Simulation summary

According to r2SCAN+rVV10, KNaZnS2 (C2/c) has an avg. Bader charge (K) of 0.82 e, an avg. Bader charge (Na) of 0.83 e, an avg. Bader charge (Zn) of 0.91 e and an avg. Bader charge (S) of -1.28 e.

According to DFT (r2SCAN), Sc₃Ir₂Ga₃ (P6̄2m) has an interband ε2 at 3 eV of 13 and an interband ε2 at 5 eV of 8.4.

According to DFT (r2SCAN), HfNbCu₂Si₄ (P4mm) has a number of electrons in occupied 3p states per Si atom of 2.9 and a centroid of the occupied Si 3p PDOS (EF = 0) of -3.84 eV.

According to DFT (r2SCAN), BaCu₃Al₂ (Cmcm) has a minimum Cu–Al interatomic distance of 2.52 Å and a minimum Ba–Cu interatomic distance of 3.25 Å.

According to DFT (r2SCAN), CuBSe₂ (Pna2₁) has a conduction-band effective mass of 0.59 mₑ.

According to DFT (r2SCAN), CaMg₃Au (P2₁/m) has a number of electrons in occupied 5d states per Au atom of 9.8 and a centroid of the occupied Au 5d PDOS (EF = 0) of -5.05 eV.

At the r2SCAN+rVV10 level, LaAcIn₂Se₄ (P2/m) shows a conduction-band effective mass of 0.93 mₑ.

At the DFT (r2SCAN) level, YSc₂Pd₂ (P4/mbm) shows a formation energy per atom of -0.67 eV/atom.

According to DFT (r2SCAN), MgPdZn2Ga (Cmcm) has a palladium 4d density of states at the Fermi energy per eV per palladium atom of 0.12, a zinc 3d density of states at the Fermi energy per eV per zinc atom of 0.006, a gallium 4s density of states at the Fermi energy per eV per gallium atom of 0.054 and a gallium 4p density of states at the Fermi energy per eV per gallium atom of 0.46.

According to DFT (r2SCAN), LaCuSi₃ (I4mm) has a V/N of 17.8 Å3/atom.

According to r2SCAN+U, Na₃Ce₃CrO₈ (R3̄m) has a magnetic moment of 0.33 μB/atom.

According to DFT (r2SCAN), RbKCdF₄ (I4mm) has an avg. Bader charge (Rb) of 0.90 e, an avg. Bader charge (K) of 0.90 e, an avg. Bader charge (Cd) of 1.47 e and an avg. Bader charge (F) of -0.82 e.

According to DFT (r2SCAN), TmAlGe (Cmcm) has a number of electrons in occupied 4p states per Ge atom of 3.0 and a centroid of the occupied Ge 4p PDOS (EF = 0) of -3.12 eV.

At the r2SCAN+rVV10 level, RbPbCuCl₄ (P2₁/m) shows a formation energy per atom of -1.46 eV/atom.

At the DFT (r2SCAN) level, Sr₂Cu₂S₃ (C2/m) shows a Cu quadrupolar coupling magnitude of 12.4 MHz and a position of the highest-frequency peak in the copper NQR spectrum of 6.21 MHz.

At the DFT (r2SCAN) level, Y₆Pt₂AsSe₃ (C2/m) shows a Bader volume averaged over Y sites of 15.6 Å^3, a Bader volume averaged over Pt sites of 34.6 Å^3, a Bader volume averaged over As sites of 33.1 Å^3 and a Bader volume averaged over Se sites of 32.9 Å^3.